magnesium nitride (space group P-3m1), +1.5% isotropic strain within the (11-20) plane by optB88-vdW -> mean electron effective mass 0.16 electron masses
ordered Na0.5Li0.5VS2 (space group P-3m1), lattice fixed to that of NaLiTa2S4 by PET-OMAD-S (machine-learned potential) -> shear modulus (Hill average) 42.65 GPa, Young's modulus (Hill average) 102.0 GPa, elastic constant C11 140.7 GPa, elastic constant C12 29.61 GPa, elastic constant C13 17.06 GPa, elastic constant C33 103.3 GPa
MoVPt2Se8 (space group P2) by rev-vdW-DF2 -> density of states within about 0.4 eV of the Fermi level 0.416 states/eV per atom, spin polarisation near the Fermi level -8.19 %, largest spin moment on one atom 0.614 μB
AgAlHfSe4 (space group I-4) by PET-OMAD-S (machine-learned potential) (remark: without LO-TO splitting) -> highest zone-center phonon frequency 345 cm⁻¹